First-principles data

Crystal  Space group  System  Method  Remark  Result
C14H12Cl6Si2  P-1  +1.5% biaxial strain in the (001) plane  rVV10  doubtful: two programs disagree under rVV10  mean electron effective mass 2.03 m_e
La₃Ru₂Ge₃  C2/m, monoclinic  -  hybrid DFT (HSE06)  -  density of states within about 0.2 eV of the Fermi level 0.386 states/eV per atom
RbLiZnTe2  I-4m2  -  DFT (PBEsol)  -  bulk modulus 23 GPa
Fe2CoPt  I4/mmm  -  vdW-DF2  -  formation energy -0.07 eV/atom